copper magnesium tin telluride (Cu2MgSnTe4) (No. 121)
functional: DFT-HSE06
calculated Eg: 0.93 eV

ordered AuIn0.5Ga0.5 (No. 11)
functional: r2SCAN+rVV10
formation energy: -0.23 eV per atom

intermetallic Co3Ga2 (No. 123)
functional: DFT-r2SCAN
remark: the magnetic order is undecided
total magnetic moment per atom: 0.49 μB/atom

Ag2GeO3 (No. 19)
functional: DD-RSH-CAM with spin-orbit coupling
calculated Eg: 2.09 eV
observed: Ag2GeO3 (phase not stated): band gap = 1.8 eV